PdRb<sub>2</sub>C<sub>2</sub> (P-3m1); r²SCAN shifted to the HSE06 gap; static index of refraction (electronic only) 2.17; ε<sub>∞</sub> 4.70; 589 nm refractive index 2.53; zero-frequency electronic birefringence Δn(0) 0.677; birefringence Δn at 589 nm 1.223; photon energy hν at the 1 per micron onset of direct absorption 2.42 eV
Sn<sub>3</sub>Cu<sub>2</sub>Ca<sub>2</sub> (Cmcm); r²SCAN; density of states at the Fermi level with spin-orbit coupling 0.36 per eV per atom